DFT results

RbCdSbBr3Cl3 [P1]; r²SCAN (remark: without LO-TO splitting); highest-frequency Γ mode without LO–TO splitting: 228 cm-1
molybdenum monocarbide (MoC) [Cmcm], pressure: 12 GPa; r²SCAN (remark: without LO-TO splitting); highest-frequency Γ mode without LO–TO splitting: 565 cm-1
La2RhNiB2N2 [P-4m2]; HSE06 (remark: without LO-TO splitting); highest-frequency Γ mode without LO–TO splitting: 1024 cm-1
RbOsF6 [R-3]; HSE06 (remark: without LO-TO splitting); highest-frequency Γ mode without LO–TO splitting: 694 cm-1